- Mg + Te system (two neutral atoms in free space), zero of energy at infinitely separated atoms, lowest electronic state obtained: scalar-relativistic Hartree-Fock (remark: not checked against measurements) two-body interaction energy at 0.6 Å separation 704.7 eV, two-body interaction energy at 0.7 Å separation 441.9 eV, two-body interaction energy at 0.8 Å separation 274.8 eV, two-body interaction energy at 0.9 Å separation 170.8 eV, two-body interaction energy at 1 Å separation 108.9 eV, two-body interaction energy at 1.1 Å separation 71.75 eV
- reaction NiCp2(g) + 1/2 Si2H6(g) → NiSi(s) + 2 CpH(g) + 1/2 H2(g): CCSD(T) with measured sublimation enthalpies and rev-vdW-DF2's formation energy of the solid ΔrH(298 K) -1.50 eV